Formula & Symmetry & Case & Theory & DOS near E$_{F}$ (about ±0.4 eV) [states/eV per atom] \\
\hline
Mo$_{5}$Ge$_{3}$ & I4/mcm & uniaxially strained by -1.5% along [001] & r²SCAN+SOC & 0.616 \\